amorphous In-Ga oxide (In:Ga = 1:2), O atom (bonded to 1 In and 2 Ga; 2.82 Å from the defect) at an O vacancy holding one H (charge +1; as H on metal; the missing O was bonded to 1 In and 3 Ga; nearest metals Ga at 2.1 Å, Ga at 2.1 Å, In at 2.2 Å, Ga at 2.4 Å and Ga at 3.2 Å); LAK on r2SCAN geometries (remark: such values missed their lab check; a learned potential made the glass); C_Q(¹⁷O): 4.66 MHz
dried a-SiO2 with strained, exposed Si and 1.4 × 10¹⁴ free OH groups per cm², band of the rock of CH3 bonded to Si (the highest in wavenumber of 3 such; 3 modes per cell) at the reacting site after the step O-H* + SiMe3(NMe2) → O-SiMe3* + HNMe2, 1.5 nm² per periodic cell; r2SCAN+rVV10 (remark: such values missed their lab check in r2SCAN+rVV10; one small patch, and a learned potential made the glass; the product may have lower forms); harmonic band position averaged over modes with intensities as weights: 872 cm-1; harmonic wavenumber with deuterium substituted for hydrogen: 760 cm-1